DFT results

r2SCAN on HSE06 geometries gives Ga on Si's site next to Pt on Si's site in diamond cubic Si (space group Fd-3m) (charge 0, spin 1/2, about Cs symmetry, nucleus: Ga with 3 Si at 2.39 to 2.41 Å and 1 Pt at 2.50 Å, part of the defect, 2.5 Å from the atom with the most spin) (remark: the isotropic part lacks core polarization; in a test radical the isotropic part was over 25% off the all-electron value) an A_iso(⁶⁹Ga) of -37.3 MHz and a dipolar hyperfine coupling T(⁶⁹Ga) (A∥ = A_iso + 2T) of 3.30 MHz.

r2SCAN+rVV10 predicts that one N2 molecule in glassy Nb2O5 (at one cell's bottleneck, in a ring of 5 Nb and 5 O atoms, centred 1.98 Å from the nearest atom of the undisturbed glass, closest contact N to O 2.29 Å, at the transition state) (remark: a learned potential made the glass; bonds of the glass change) has a net Bader charge on the molecule of -0.09 e, a molecular bond length d of 1.117 angstrom, a max. glass-atom displacement of 0.74 angstrom, a distortion energy of the glass matrix of 1.14 eV and a strain energy remaining after removal of the gas of 0.11 eV.

optB86b-vdW predicts that an AbC AbC-stacked parallel MgBr2-on-SnSe2 heterobilayer (stacking written from the bottom layer up, anion sites capitalized, lattice mismatch fully accommodated by strain) (remark: not checked against measurements) has a VB edge position relative to E_vac on the upper side of -5.960 eV and an E_CBM − E_vac (top side) of -5.231 eV.

r2SCAN+rVV10//rev-vdW-DF2 gives the elementary step Al(CH3)Cl2* → Al(CH3)Cl* + Cl* on the Al/Cu-terminated η2-CuAl(001) surface, with cell axes ordered b < c < a (remark: this method puts whole depositions too far uphill) a reaction energy relative to isolated adsorbed species, without coadsorbate interactions of 0.39 eV.

LAK on r2SCAN geometries gives a Ga atom (bonded to 4 O; 3.20 Å from the defect) at an O vacancy (charge +2; the missing O was bonded to 1 Ga and 3 Zn; nearest metals Zn at 2.2 Å, Zn at 2.4 Å, Zn at 2.8 Å, Ga at 2.9 Å and Ga at 3.1 Å) in a-Ga-Zn-O (cation ratio Ga:Zn = 1:5) (remark: such values missed their lab check; a learned potential made the glass; includes a lasting rearrangement of the glass) a gallium-71 quadrupolar coupling C_Q of 17.9 MHz.

rev-vdW-DF2//r2SCAN+rVV10 predicts that the removal of one surface atom as TiO2(g) on rearranged form of bare C54-TiSi2(001), after adsorbing 23.0 O per nm² (1.57 nm² cell) (remark: not checked against measurements; a rebuilt layer, which a real surface needn't reach; an upper bound) has a ΔE_rem (minimum over sites found, any ligands supplied by the surface) of 8.93 eV.

transition-state theory on RPBE with PBEsol's prefactor predicts that an isolated W adatom on Ta(110) with 25% Cr in the top layer (remark: not checked against measurements; the added element's arrangement is assumed) has a single-path hopping rate in the most favourable direction at 25 °C of 8.3e-17 s⁻¹, a single-path hopping rate in the most favourable direction at 100 °C of 4.2e-11 s⁻¹, a single-path hopping rate in the most favourable direction at 250 °C of 0.00014 s⁻¹ and a single-path hopping rate in the most favourable direction at 400 °C of 0.55 s⁻¹.

rev-vdW-DF2 gives 6-atom Mn nucleus on a substrate-free MoS2 monolayer with one S vacancy for every 16 top S sites (putative global minimum, unreacted with the surface) (remark: the same calculation in r2SCAN+rVV10 missed its lab check; each separated part has a vacancy of its own) an energy gain per atom on clustering of isolated adatoms (positive if clustering is favorable) of -0.87 eV and an energy cost of dividing into two surface-bound clusters with 4 and 2 atoms of -0.26 eV.